{"compound": "OH-terminated m-HfO2(-111) (terminal OH: 2.3 nm⁻², bridging OH: 2.3 nm⁻²)", "system": "surface O atom (bonded to 2 H and Hf; donating an H bond to O; 0.1 Å above the adsorbate-free surface's top heavy atom) beside intact adsorbed SnCl4, coverage 0.76 per nm²", "method": "r2SCAN+rVV10", "remark": "a bond of the surface opens", "distance from O to its nearest bonded H neighbour [Å]": 0.97, "maximum bond distance r_max(O–H) [Å]": 0.99, "bond distance R(O–Hf) [Å]": 2.26, "H···O distance of the donated hydrogen bond [Å]": 1.72}